Computed values

scalar-relativistic PBE0 predicts that a neutral Pd atom interacting with a neutral Ta atom in vacuum (collision: head-on, energy: CM frame, electronic state: lowest found) (remark: not checked against measurements) has an apsis of the collision at 300 eV of 0.948 Å, an apsis of the collision at 1000 eV of 0.721 Å and an apsis of the collision at 3000 eV of 0.531 Å.
r2SCAN ΔSCF on r2SCAN+rVV10 geometries gives an N atom (in C6H17HfN2O2; bonded to 2 C and Hf; one of 2 alike) of the adsorbed product of the step O-Hf(NEtMe)3* + H2O2 → O-Hf(NEtMe)2(OOH)* + HNEtMe (earlier: Hf(NEtMe)4 binds at O-H and loses NEtMe as HNEtMe) on α-cristobalite SiO2(101) with 4.9 single silanols per nm² (coverage 0.61 per nm²) (remark: its lab check passed, but had no case like this; the product may have lower forms) a N 1s core-level binding energy (CLBE, from the surface's pre-adsorption vacuum level, aligned to one measured peak) of 402.84 eV.